{"formula": "α-cristobalite SiO2(101) with 4.9 single silanols per nm²", "case": "band of the bend of OH bonded to Si (mixed with the Si-O stretch of OH bonded to Si; the lower in wavenumber of 2 such; one mode per cell) at the reacting site after the step O-HfCl3* + H2O2 → O-HfCl2(OOH)* + HCl (earlier: HfCl4 binds at O-H and loses Cl as HCl), 1.6 nm² cell", "xc": "HSE06-D3(BJ)", "remark": "not checked against measurements; the product may have lower forms", "integrated IR absorption intensity per cell, polarised along the surface normal [km/mol]": 81}